{"formula": "B2 TiRu", "sg": "No. 221", "xc": "r²SCAN", "room-temperature resistivity [μΩ cm]": 5.3}